First-principles data

Crystal & Symmetry & System & Theory & Remark & Energy relative to the Pa-3 structure [meV/atom] \\
\hline
rutile HfO₂ & P4₂/mnm, No. 136 & starting from the rutile prototype & PW91 & doubtful: it includes the strain energy of another functional's geometry & -119.3 \\